Computed values

crystal & space group & case & functional & remark & result \\
\hline
L12 TiRh$_{3}$ & - & Zr$_{Ti}$, x_Zr = 25% & r²SCAN & - & lattice parameter a 3.849 Å; mean dopant–neighbour distance over the 12 closest atoms 2.762 Å; per-atom volume change ΔV/V$_{0}$ 2.285 % \\
rhombohedral CdOsF$_{6}$ & R$\bar{3}$ & - & r²SCAN & - & lattice parameter a 5.150 Å; lattice parameter c 14.78 Å \\
orthorhombic LaCoIr & Imma & Pt$_{Co}$, x_Pt = 8.33% & r²SCAN & - & lattice parameter a 5.214 Å; cell parameter along the b axis 5.472 Å; lattice parameter c 7.403 Å; mean dopant–neighbour distance over the 6 closest atoms 2.719 Å; per-atom volume change ΔV/V$_{0}$ 1.001 % \\
trigonal Pd$_{2}$In$_{3}$ & P$\bar{3}$m1 & Tl$_{In}$ (11-fold site), 1 out of 27 & r²SCAN & doubtful: the k-mesh, or the interpolation on it, may be too coarse & lattice parameter a 4.570 Å; lattice parameter c 5.539 Å \\
cubic Mn$_{2}$CoAl & F$\bar{4}$3m & Ge$_{Mn}$ (next to 4 Co and 4 Mn), 1 out of 16 & r²SCAN & - & lattice parameter a 5.917 Å; mean dopant–neighbour distance over the 8 closest atoms 2.480 Å; per-atom volume change ΔV/V$_{0}$ 0.546 % \\
monoclinic ordered W$_{0.75}$Mo$_{0.25}$SeTe & Pm & Br$_{Te}$ (site 3 of 4), x_Br = 12.5% & r²SCAN+D3(BJ) & - & lattice parameter a 6.073 Å; cell parameter along the b axis 3.397 Å; lattice parameter c 13.86 Å; mean dopant–neighbour distance over the 3 closest atoms 2.596 Å; per-atom volume change ΔV/V$_{0}$ -0.962 % \\
EuHg$_{3}$ & - & slab model of the (0001) surface, approximately 8 Å thick & GGA-PBEsol & not the ground state & lattice parameter a 6.693 Å; mean nearest-neighbour (NN) spacing 3.179 Å; out-of-plane distance between the outermost atoms 5.283 Å \\
Hf5Zr2N2 & C2/m & O substituting for N, 1 in 8 & r²SCAN & - & lattice parameter a 10.29 Å; cell parameter along the b axis 4.428 Å; lattice parameter c 7.245 Å; mean dopant–neighbour distance over the 6 closest atoms 2.265 Å; per-atom volume change ΔV/V$_{0}$ -0.149 % \\